Computed values

Compound; System; Theory; Remark; Change in the ideal tensile strength from the perfect crystal's (that being pulled the same way in its smallest cell) [%]
(112)[1-10] symmetric tilt grain boundary in C11b MoSi2; pulled along its normal at 0 K with the lateral lattice held, 42-site bicrystal 4.5 Å across at its narrowest with boundaries 14 Å apart; RPBE; not checked against measurements; -30.1